Simulation summary

| Compound | System | Functional | Remark | TS3 free energy relative to the reactants at infinite separation (Si-O bond-forming step with H transfer, T = 25 °C) [kJ/mol] | Gibbs free energy change from the separated reactants to the fourth intermediate (an adduct) at 25 °C [kJ/mol] | Free energy of intermediate 5 (adduct) at 25 °C with respect to the separated reactants [kJ/mol] | ΔG(TS4) vs. separated reactants (H transfer, 25 °C) [kJ/mol] | G(Int6, adduct) − G(separated reactants) at 25 °C [kJ/mol] | Relative free energy ΔG of the Si–N bond-breaking transition state TS5 at 25 °C (separated reactants taken as zero) [kJ/mol] |
|---|---|---|---|---|---|---|---|---|---|
| Si–N bond cleavage in the silicon nitride cluster model Si(NHSiH3)(NH2)2-NH2 by two HF molecules in aqueous solution | extra explicit H2O: 3, etchant: 1 mol/L, preassociated, mechanism: associative | r2SCAN-D4/SMD//B3LYP-D4 | this method missed its lab check | -43.8 | -73.0 | -63.6 | -63.8 | -124.5 | -88.6 |